DFT results

A neutral O interstitial in LaCu2Zn10 [P-1] (26-atom cell, from the pure elements) was studied in DFT-r2SCAN, where its formation energy equals -2.49 eV.
A neutral In-on-Ga antisite (site 6 of 6) in InGa3Sb4 [R3m] (48-atom cell, from the pure elements) was studied in DFT-r2SCAN, where its formation energy equals 0.00 eV.
Within PET-OMAD-S (machine-learned potential), a neutral Ge vacancy defect (VGe) (next to 2 Ge, 4 Ir and 2 Ni) in IrNiGe₂ [Pmc2₁] (32-atom cell, from the pure elements) is found to have a formation energy of 2.82 eV.
A neutral Al vacancy defect (VAl) (next to 8 Al and 4 Mo) in Mo₂RuAl₅ [P4/mmm] (32-atom cell, from the pure elements) was studied in DFT-r2SCAN, where its formation energy equals 1.54 eV.
A neutral Mn vacancy defect (VMn) (4-fold site) in Mn₃B₂ [P4/mbm] (40-atom cell, Mn-rich) was studied in DFT-r2SCAN, where its formation energy equals 1.95 eV.
A neutral La vacancy in La2Ir4CuAs3 [P-4m2] (30-atom cell, from the pure elements) was studied in r2SCAN+D3(BJ) (remark: doubtful: it includes the strain energy of another functional's geometry), where its formation energy equals 5.34 eV.
Within DFT-r2SCAN, a neutral Pd vacancy defect (VPd) (site 2 of 2) in Mg₄Pd₃Au [R3̄m] (32-atom cell, from the pure elements) is found to have a formation energy of 1.34 eV.
A neutral Ni vacancy in Co4PtNi4 [I4/mmm] (27-atom cell, from the pure elements) was studied in BEEF-vdW (remark: doubtful: it includes the strain energy of another functional's geometry), where its formation energy equals 1.49 eV.
Neutral antisite Ta on the W sublattice (TaW) (8-fold site) in TaW₂Mo [P4mm] (32-atom cell, from the pure elements) was studied in r2SCAN+D3(BJ)-ATM, where its formation energy equals -0.24 eV.
Within mBEEF, a neutral Ga vacancy defect (VGa) in FeCo₂Ga [P4/mmm] (32-atom cell, from the pure elements) (remark: doubtful: it includes the strain energy of another functional's geometry) is found to have a formation energy of 3.86 eV.
Within DFT-HSE06, a neutral Ca vacancy (14-fold site) in Ca3PdAg2 [P4/mmm] (24-atom cell, from the pure elements) (remark: doubtful: it includes the strain energy of another functional's geometry) is found to have a formation energy of 1.17 eV.
Within r2SCAN+SOC, a neutral As interstitial in Ta3MoAsP3 [Amm2] (24-atom cell, from the pure elements) (remark: doubtful: it includes the strain energy of another functional's geometry) is found to have a formation energy of 7.00 eV.
Within rVV10, a neutral Ge vacancy defect (VGe) (site 3 of 10) in Ge₅Si₂ [R3m] (42-atom cell, Si-rich) (remark: doubtful: it includes the strain energy of another functional's geometry) is found to have a formation energy of 1.25 eV.
Within r2SCAN+D3(BJ), a neutral Zr vacancy defect (VZr) (15-fold site) in Zr₂PdGe₂ [C2/m] (30-atom cell, from the pure elements) is found to have a formation energy of 3.79 eV.
A neutral S vacancy defect (VS) (site 1 of 2) in TiSn₄S₂Se₈ [P3m1] (45-atom cell, from the pure elements) was studied in PET-MAD-S 1.6+D3(BJ) (machine-learned potential), where its formation energy equals 1.71 eV.
A neutral Cr-on-V antisite (8-fold site) in V4W3Cr [P4/mmm] (32-atom cell, from the pure elements) was studied in DFT-HSE06 (remark: doubtful: it includes the strain energy of another functional's geometry), where its formation energy equals 1.00 eV.
Neutral antisite Sc on the In sublattice (ScIn) (13-fold site) in SrSc₂In₃ [P4/mmm] (24-atom cell, from the pure elements) was studied in DFT-PBEsol, where its formation energy equals 1.32 eV.
A neutral F interstitial (Fᵢ) in Zr₂Sn₃S₃Se₇ [Cm] (30-atom cell, from the pure elements) was studied in DFT-r2SCAN (remark: doubtful: it includes the strain energy of another functional's geometry), where its formation energy equals -2.53 eV.
A neutral Tl vacancy defect (VTl) in Fr₂TlTaO₄ [Imm2] (32-atom cell, from the pure elements) was studied in r2SCAN+D3(BJ), where its formation energy equals 2.02 eV.
A neutral S-on-Ga antisite in HfGaS [P4/nmm] (48-atom cell, from the pure elements) was studied in PET-OMat-S (machine-learned potential), where its formation energy equals -0.80 eV.
Within r2SCAN+SOC, a neutral Ti-on-Ta antisite (site 1 of 2) in Ti3Ta2Ru4Co [P4mm] (40-atom cell, from the pure elements) is found to have a formation energy of -1.02 eV.
A neutral Hf vacancy defect (VHf) in Hf₂PtS₆ [P3̄m1] (36-atom cell, from the pure elements) was studied in r2SCAN+D3(BJ), where its formation energy equals 9.80 eV.
Within DFT-r2SCAN, a neutral Ga vacancy defect (VGa) (site 4 of 7) in Ga₇PAs₆ [Cm] (42-atom cell, from the pure elements) (remark: doubtful) is found to have a formation energy of 3.67 eV.
Within DFT-HSE06, a neutral native La interstitial (Laᵢ) in LaAg₃Sb₂ [P3̄m1] (36-atom cell, from the pure elements) (remark: doubtful: it includes the strain energy of another functional's geometry) is found to have a formation energy of 3.43 eV.